First-principles data

A tungsten-for-hafnium substitution in monoclinic HfO2 (charge -1, spin 3/2, about C1 symmetry, nucleus: Hf with 7 O at 2.05 to 2.26 Å, 3.37 Å from the atom with the most spin) was studied in HSE06 (remark: hardly checked against measurements for such a metal; the isotropic part lacks core polarization), where its ¹⁷⁷Hf Fermi contact hyperfine interaction equals 5.12 MHz and its axial hyperfine constant b of hafnium-177 with A∥ = a + 2b equals -0.14 MHz.